Relaxed structures from a DFT study of these cases:
- cleavage on the (001) plane of TiSi (Pnma); FeB-type structure, axes b < c < a
- the (001) surface of TiSi (Pnma); FeB-type structure, axes b < c < a, cut between atomic planes 1.28 Å apart, with Ti outermost on both sides

They can include metastable forms, forms that only their symmetry keeps from distorting, and reference structures, such as a clean host or a free molecule. Many lattices were held, and may come from another functional. Learned potentials proposed many of the starting structures, and made any amorphous part.

A slab (16 Si and 16 Ti atoms), relaxed in r2SCAN with the first 8 atoms held:
32
Lattice="3.6322 0 0 0 6.5076 0 0 0 31.4" pbc="T T F"
Si 0.908 6.222 13.733
Ti 2.724 4.399 13.814
Ti 0.908 2.109 15.096
Si 2.724 0.286 15.177
Si 2.724 3.54 16.228
Ti 0.908 5.363 16.309
Ti 2.724 1.145 17.59
Si 0.908 2.968 17.671
Si 2.724 3.455 6.154
Ti 0.908 5.368 6.465
Ti 2.724 1.096 7.638
Si 0.908 2.957 7.583
Ti 2.724 4.407 8.805
Si 0.908 6.219 8.778
Ti 0.908 2.125 10.069
Si 2.724 0.286 10.193
Si 2.724 3.543 11.225
Ti 0.908 5.362 11.332
Ti 2.724 1.147 12.603
Si 0.908 2.971 12.672
Si 0.908 6.225 18.732
Ti 2.724 4.401 18.802
Ti 0.908 2.109 20.073
Si 2.724 0.289 20.18
Si 2.724 3.54 21.212
Ti 0.908 5.379 21.335
Ti 2.724 1.153 22.6
Si 0.908 2.965 22.627
Ti 2.724 4.349 23.767
Si 0.908 6.21 23.821
Ti 0.908 2.115 24.94
Si 2.724 0.201 25.25

A slab (16 Si and 16 Ti atoms), relaxed in r2SCAN with the first 8 atoms held:
32
Lattice="3.6322 0 0 0 6.5076 0 0 0 31.2" pbc="T T F"
Ti 0.908 2.108 13.733
Si 2.724 0.285 13.814
Si 2.724 3.539 14.865
Ti 0.908 5.362 14.947
Ti 2.724 1.144 16.228
Si 0.908 2.967 16.309
Ti 2.724 4.398 17.441
Si 0.908 6.221 17.36
Si 0.908 3.067 6.315
Ti 2.724 1.382 6.417
Si 0.908 6.262 7.233
Ti 2.724 4.382 7.506
Si 2.724 0.287 8.812
Ti 0.908 2.102 8.776
Si 2.724 3.545 9.902
Ti 0.908 5.363 9.911
Ti 2.724 1.159 11.246
Si 0.908 2.982 11.335
Si 0.908 6.222 12.356
Ti 2.724 4.409 12.456
Ti 0.908 2.097 18.718
Si 2.724 0.284 18.818
Si 2.724 3.524 19.839
Ti 0.908 5.347 19.928
Ti 2.724 1.143 21.263
Si 0.908 2.961 21.273
Ti 2.724 4.404 22.398
Si 0.908 6.219 22.362
Ti 0.908 2.124 23.669
Si 2.724 0.244 23.942
Ti 0.908 5.124 24.758
Si 2.724 3.439 24.86
